Simulation summary

Task: estimate the transition-state theory on optB88-vdW//r2SCAN+rVV10 result for RuO4 adsorbed on a full inhibitor layer of acetylacetone (enol) (bound by Hacac + NH2* → C5H7O2* + NH3; 3.4 per nm²) on amorphous Si3N4 with 4.3 NH2 and 4.3 NH per 100 Å² of surface (at a gas pressure of 10 Pa, in a 1.16 nm² simulation cell) (remark: not checked against measurements; one patch of a glass that a learned potential made; the slab has a lower form; with estimated vibrations).
Answer: log10 of the equilibrium fractional coverage by the intact molecule at 250 °C, ignoring reactions -6.9

Q: What does r²SCAN give for an O atom (bonded to 2 Ga and 1 Zn; 3.29 Å from the defect) at interstitial H (charge -1; as a hydroxyl; nearest metals Ga at 2.4 Å, Ga at 2.5 Å, Zn at 2.5 Å, Ga at 2.8 Å and In at 2.8 Å) in amorphous InGaZnO4 generated with a cooling rate of 3 K/ps (remark: not checked against measurements; a learned potential made the glass; the structure isn't a minimum in HSE06; metals trap two of the electrons, and in HSE06 such forms are almost never as stable as charge +1; includes a lasting rearrangement of the glass; without the cell's charged background, about 0.2 eV higher per unit of positive charge; with the core hole its sign may differ)?
A: The initial-state O 1s core-level binding energy shift relative to the O average in the defect-free film is -0.40 eV and the O 1s binding energy shift without final-state effects, relative to the same atom in the absence of the defect is -0.26 eV.

Task: estimate the transition-state theory on r2SCAN+rVV10 result for the reaction C5H9O2* → C5H9O* + O* at a full inhibitor layer of pivalic acid (bound by tBuCOOH → C5H9O2* + ½ H2; 3.8 per nm²) on bare Ru(0001) surface (1.57 nm² periodic slab model) (remark: this method missed its lab check on layers' densities and losses; faster ways of decomposing weren't searched; the loss may only thin the layer; the product can fall back, so it assumes a further step that takes 1 s; the products may lie far above their lowest places).
Answer: log₁₀ of the net reaction rate per surface site (s⁻¹) at 150 °C, side reactions ignored -5.3, log₁₀ of the net reaction rate per surface site (s⁻¹) at 250 °C, side reactions ignored -4.3, log₁₀ of the net reaction rate per surface site (s⁻¹) at 350 °C, side reactions ignored -3.6 and log₁₀ of the net reaction rate per surface site (s⁻¹) at 450 °C, side reactions ignored -3.1

Q: What does r2SCAN+rVV10 give for wurtzite AlN with Ca on 4.17% of the cation sites and Zr on 4.17% of the cation sites (stress-free, one quasi-random Al44Ca2Zr2N48 cell, single domain) (remark: this method missed its lab check)?
A: The piezoelectric coefficient d33 is 7.4 pm/V, the piezoelectric coefficient d31 is -2.9 pm/V, the piezoelectric coefficient d15 is -3.0 pm/V and the d33,f of a substrate-clamped film along the c axis is 5.28 pm/V.

Q: What does rev-vdW-DF2//r2SCAN+rVV10 give for EtSH adsorbed on GaN(0001), with OH on three in four of the top Ga atoms and H2O on the rest (adsorbed as the whole molecule, 0.95 per square nanometre) (remark: not checked against measurements; the slab has an unscreened polarization field; the surface is metastable, as it has a lower form)?
A: The E_ads (negative for stable adsorption) is -0.48 eV.

Q: What does HSE06 give for P21/c HfO2 with 6.25% of the cations replaced by Si (0 GPa, Hf30Si2O64 quasirandom supercell, single configuration) (remark: not checked against measurements)?
A: The ⟨ε∞⟩ is 4.19.

Q: What does DD-PBE0 give for the F_O defect in a-In-Zn-O (In/Zn = 2/1) (EF = EC, relative to ½F2 and ½O2, O site bonded in the pristine host to In at 2.09, 2.22 and 2.25 Å and Zn at 2.47 Å) (remark: a learned potential made the glass; not checked against measurements; one site in one model; includes a lasting rearrangement of the glass)?
A: The E_f (q = +1) is -1.42 eV.

Q: What does LDA give for Sc-doped tetragonal (P42/nmc) ZrO2 with Sc on 6.25% of cation sites and compensating vacancies on 1.56% of O sites (Zr30Sc2O63 SQS supercell, one configuration, matched to the polar phase's (111) plane at +2% biaxial strain, own lowest-energy orientation) (remark: the same calculation in r2SCAN+rVV10 missed its lab check; the tetragonal cell is distorted, and is tetragonal only on average)?
A: The energy above the polar Pca2_1 film is -5.5 meV per formula unit.